Formula  Space group  System  Functional  Remark  Result
reaction Mo((CH3)3CN)2(N(CH3)2)2* → Mo((CH3)3CN)2(N(CH3)2)* + N(CH3)2* on Mo(110) precovered with 4.6 O per nm²  -  in-plane cell area 1.75 nm²  harmonic transition-state theory on rev-vdW-DF2  this method missed its lab check on clean surfaces' barriers; may be too fast, as any rise to the separated fragments isn't counted  log10 of the forward rate constant in s⁻¹ (200 °C) 7.1; log10 of the forward rate constant in s⁻¹ (300 °C) 8.2; log10 of the forward rate constant in s⁻¹ (400 °C) 8.9; log10 of the reaction probability per collision from the gas (300 °C, if the layer doesn't block it) 0.0
the gas-phase insertion TiF4 + SiF2 → Ti(SiF3)F3  -  -  ωB97X-D3(BJ)  -  Hirshfeld charge on the Ti in the product 0.69 e; Hirshfeld charge on the Si in the product 0.46 e
isolated Te⁰–Pb⁰ atom pair  -  lowest-lying state found, classical elastic scattering, repulsive part of the interaction, vs. relative kinetic energy  scalar-relativistic MP2  not checked against measurements  momentum-transfer cross section (at 100 eV) 6.05 Å²; momentum-transfer cross section (at 300 eV) 4.02 Å²
bixbyite In$_2$O$_3$  #206  O$_\text{i}$-O$_\text{i}$ associate, charge state 0, C1 symmetry  HSE06 at r2SCAN's lattice  -  bond length O-O (the shortest at the defect) 1.452 Å; bond length O-O (the 2nd shortest at the defect) 1.454 Å
Ge(111), with one Cl on each top Ge atom  -  etch step (*Ge)3GeCl + H(g) → (*Ge)2GeHCl + *Ge• (H• breaking the Ge-Ge back bond), 1.25 nm² cell  HSE06-D3(BJ)//r2SCAN+rVV10 with a ωB97M-V cluster correction  r2SCAN+rVV10 missed its lab check on barriers; semilocal DFT tends to lower or remove radicals' barriers; the saddle may be that of another motion  activation barrier (from the adsorbed state) 0.23 eV; transition-state energy (relative to the separated reactants) 0.22 eV; overall barrier (largest rise from any state to a later one) 0.23 eV
hydroxylated α-Al2O3(0001), with 15.3 bridging OH per nm²  -  reaction O-H* + AlBr3 → O-AlBr2* + HBr (first ligand exchange), 1.37 nm² cell  ωB97M-V//r2SCAN+rVV10  r2SCAN+rVV10 missed its lab check on barriers  activation barrier (from the adsorbed state) 1.26 eV; transition-state energy (relative to the separated reactants) -1.75 eV; reverse barrier (from the adsorbed products) 0.37 eV; overall barrier (largest rise from any state to a later one, desorption included) 1.37 eV
isolated Ni⁰–In⁰ atom pair  -  lowest electronic state found, head-on collision, vs. center-of-mass energy  scalar-relativistic LDA  not checked against measurements  distance of closest approach (at 1000 eV) 0.615 Å; distance of closest approach (at 3000 eV) 0.4444 Å
ordered Hf$_{0.5}$Zr$_{0.5}$O$_2$  #7  La$_\text{Hf}$, polar orthorhombic phase, Hf and Zr in alternate (001) planes, charge 0, spin 1/2, about C1 symmetry, nucleus: La with 8 O at 2.22 to 3.03 Å, part of the defect, 4.7 Å from the atom with the most spin  DD-PBE0 on HSE06 geometries  a lower, rearranged state exists; the defect's images may have set the spin's place  net spin on the atom (in its Voronoi cell) 0.010 electrons
adatom of H on free-standing monolayer WSe2 (2H) under 2% biaxial tension  -  -  hybrid DFT (HSE06)  the same atoms are lower as another defect; such values missed their lab check  transition level above valence band (+1/0) 1.01 eV; transition level below conduction band (+1/0) 0.78 eV; transition level relative to the vacuum level (+1/0) -4.55 eV
Ca-Ti co-doped wurtzite GaN with 16.7% Ca and 16.7% Ti on the cation sites  -  (0001) layer biaxially strained by 0%, one quasi-random Ga$_{32}$Ca$_8$Ti$_8$N$_{48}$ structure, one polar domain  DFT (LDA)  not checked against measurements  elastic constant C11 265 GPa; elastic constant C12 133 GPa; elastic constant C13 115 GPa; elastic constant C33 241 GPa; elastic constant C44 67 GPa
Al diffusion along the coincidence interface of Cu(111) with Ta-terminated WC-type TaN(0001)  -  domain-matched at 4:3 surface unit cells, 30° twist, TaN carrying strains of -0.6% and -0.6%  DFT (r2SCAN)  this method missed its lab check; an idealized interface  activation energy including any defect formation (along [-101]) 1.19 eV; activation energy including any defect formation (along [1-21]) 1.19 eV
baddeleyite-type HfO$_2$  -  O$_\text{i}$, q = 0, 3-coordinate O site, point group C1  HSE06 at r2SCAN's lattice  -  bond length O-O (at the defect) 1.452 Å
single Cu atom on suspended pristine single-layer 1H-WSe$_2$, 2% biaxial tension applied  -  adsorption minimum, periodically repeated 81-atom sheet  HSE06+rVV10 on r2SCAN+rVV10 geometries  -  highest filled level relative to the vacuum (on the atom's side) -4.04 eV; lowest empty level relative to the vacuum (on the atom's side) -3.73 eV
amorphous In-Ga-Zn oxide (In:Ga:Zn = 2:2:1)  -  O atom (bonded to 2 In and 1 Ga at 1.84 to 2.15 Å), defect-free, quenched sample 8  r2SCAN with semicore states  such values missed their lab check; a learned potential made the glass  quadrupole coupling C_Q of ¹⁷O 4.79 MHz
gas-phase dissociative ionization e⁻ + Si(CH2SiMe3)F3 → Si(CH2SiMe3)F2⁺ (rearranged) + F + 2 e⁻  -  -  PBE0-D3(BJ)//ωB97X-D3(BJ)  not checked against measurements  thermochemical threshold energy at 0 K 12.35 eV
In-Ga-Zn oxide (amorphous, 2:1:1 metal atomic ratio)  -  O atom (bonded to 3 In at 2.07 to 2.15 Å), non-defective cell, melt-quench realization 1  LAK on r2SCAN geometries  such values missed their lab check; a learned potential made the glass; the sign means little, as η is near 1  quadrupole coupling C_Q of ¹⁷O -4.76 MHz
ZnO  -  V$_\text{Zn}$-Li$_\text{Zn}$ associate, in the lowest-lying minimum on its diffusion path  DFT-PBEsol  the pair may not be bound; a rival form or path lies close; not checked against measurements  lowest principal value of the elastic dipole (positive if it expands the crystal) (charge -3, Fermi level at the valence band top) -1.9 eV; middle principal value of the elastic dipole (positive if it expands the crystal) (charge -3, Fermi level at the valence band top) -1.7 eV; highest principal value of the elastic dipole (positive if it expands the crystal) (charge -3, Fermi level at the valence band top) -1.3 eV
the reaction C2H6* → 2 CH3* on Al/Ni-terminated NiAl(110)  -  -  optB88-vdW//rev-vdW-DF2  not checked against measurements  reaction energy (each species adsorbed separately) 1.18 eV
TiN(111) covered by 2/3 ML O + 1/3 ML OH, both on the N sites that continue the bulk lattice  -  surface Ti atom (bonded to 3 O, and to 3 F and Mo of the adsorbate; 1.0 Å above the adsorbate-free surface's top heavy atom) beside intact adsorbed MoF6, coverage 1.08 × 10¹⁴ cm⁻²  r2SCAN on r2SCAN+rVV10 geometries  an idealized termination; may be in another magnetic state; a bond of the surface opens  Bader charge of Ti (ground state) 2.11 e; Bader charge of Ti (with the core hole, counting its charge) 1.68 e; local spin moment of Ti (ground state) 0.00 μB; local spin moment of Ti (with the core hole) 1.99 μB
Ru$_2$Al$_3$  #139  W$_\text{Al}$, aluminum site, Wyckoff 2a  LAK + defect scattering theory  not checked against measurements  residual resistivity in the dilute limit (averaged over directions) 41.8 μΩ cm per at.%
a-In-Ga-O (cation ratio In:Ga = 1:5)  -  O atom (bonded to 4 Ga at 1.88 to 2.30 Å), non-defective cell, melt-quench realization 1  r2SCAN with semicore states  such values missed their lab check; a learned potential made the glass  quadrupole coupling C_Q of ¹⁷O -4.07 MHz
(010) surface of fluorinated β-Ga$_2$O$_3$, 11.6 F atoms/nm²  -  ligand transfer F* + Zn(C2H5)2 → C2H5* + ZnF(C2H5), which hands C2H5 to a top Ga atom (originally bonded to 3 F and 2 O), surface area of 1.37 nm² per cell  HSE06-D3(BJ)//r2SCAN+rVV10  not checked against measurements; its electronic state is in doubt; the surface is metastable, as it has a lower form  adsorption energy before reaction (negative if bound) -0.74 eV
In-Ga-Zn oxide (amorphous, 4:1:1 metal atomic ratio)  -  O atom (bonded to 4 In; 2.94 Å from the defect) (the higher in shift of 2 such) at interstitial H (charge +1; as a hydroxyl; nearest metals In at 2.5 Å, In at 2.6 Å, In at 2.8 Å, Ga at 3.1 Å and In at 3.1 Å)  DFT (r2SCAN)  not checked against measurements; a learned potential made the glass; without the cell's charged background, about 0.2 eV higher per unit of positive charge; with the core hole its sign may differ  initial-state O 1s binding-energy shift (relative to its element's mean in the defect-free film) -0.10 eV; initial-state O 1s binding-energy shift (relative to the same atom without the defect) 0.21 eV
a-Si$_3$N$_4$ with an areal density of 4.3 per nm² for NH$_2$ and 4.3 per nm² for NH  -  reaction N-H* + HfCp(OMe)3 → N-Hf(C5H5)(OMe)2* + MeOH (HfCp(OMe)3 = (cyclopentadienyl)trimethoxohafnium), A = 1.16 nm² per cell  ωB97M-V//r2SCAN+rVV10  not checked against measurements; its edge-sharing tetrahedra may be unusually reactive; one patch of a glass that a learned potential made; the slab has a lower form  reaction energy (from the separated reactants to the adsorbed products) -0.66 eV; reaction energy (from the separated reactants to the separated products) -0.23 eV; desorption energy of the gaseous product 0.43 eV